Pd5Ag4 [I4/m] by SevenNet-l3i5 (machine-learned potential) -> mean atomic volume 16.5 Å^3/atom
HfTiSnS6 [R-3] by r2SCAN+rVV10 -> mean atomic volume 21.8 Å^3/atom
LaPt2Ge2 (lanthanum platinum germanide) [I4/mmm] by PET-OMat-S (machine-learned potential) -> formation energy per atom -0.87 eV per atom
intermetallic YNi [P6_3/mmc] by DFT-r2SCAN -> formation energy per atom -0.31 eV per atom